Simulation summary

Calculations on C at the Σ27 (115)[1-10] symmetric tilt grain boundary in fcc Cu (interstitial, 3.01 solute atoms per nm²) with r²SCAN (remark: may depend on the cell's size; the solute changed the boundary's structure) yield a shortest C-Cu distance of 2.03 Å, a shortest C-C distance of 2.53 Å, a Bader charge of the C solute of -0.94 e and an expansion normal to the boundary, relative to the clean one of 0.39 Å.